{"formula": "gas-phase silylation WH2Cp2 + Si2H6 → WH(SiH3)Cp2 + SiH4", "xc": "r2SCAN-D4//ωB97X-D3(BJ)", "remark": "not checked against measurements; a lower saddle may exist", "enthalpy of activation at 298 K (singlet pathway, from separated reactants) [kJ mol⁻¹]": 169.5}